Ti4Zr2GeAs2 (Amm2) by BEEF-vdW -> N(E) within ~0.2 eV of EF 0.529 states/eV per atom
Mo2GaC MAX phase (P63/mmc), +0.75% uniaxial strain along [11-20] by PBEsol -> N(E) within ~0.2 eV of EF 0.568 states/eV per atom, strain energy 0.392 meV/atom, σ (uniaxial, tension positive) 1.507 GPa
ordered ReS0.5Se1.5 (P3m1) by TASK -> N(E) within ~0.2 eV of EF 0.851 states/eV per atom
Al4Co2Sc3 (P-6), ferromagnetic (0001) planes stacked antiferromagnetically by PBEsol -> N(E) within ~0.2 eV of EF 0.632 states/eV per atom, spin polarisation near the Fermi level -5.04 %, maximum site-projected spin moment 0.494 μB, energy relative to the ferromagnetically initialized state 0.00 meV per Co atom